Calculated properties

r²SCAN ΔSCF on r²SCAN+rVV10 geometries gives a surface Ge atom (bonded to 3 Si, and to Ga of the adsorbate; 0.3 Å below the adsorbate-free surface's top heavy atom) beside reacted GaMe3 (split into C2H6Ga (on Ge) and CH3 (on Si)) on bare Si0.5Ge0.5(100), with buckled dimers (p(2×2)) (coverage 0.82 per nm²) (remark: its lab check passed, but had no case like this; one random arrangement of the alloy; a 3p hole stands in for the 3d one; other products may be lower) a core-level Ge 3d5/2 binding energy (from the vacuum level of the adsorbate-free surface, calibrated to one measured line) of 33.81 eV, a core-level Ge 3d5/2 binding-energy shift (relative to the substrate's own line) of -0.10 eV, an initial-state part of the Ge 3d5/2 shift (relative to the substrate's own line) of -0.17 eV and a final-state (screening) part of the Ge 3d5/2 shift (relative to the substrate's own line) of 0.07 eV.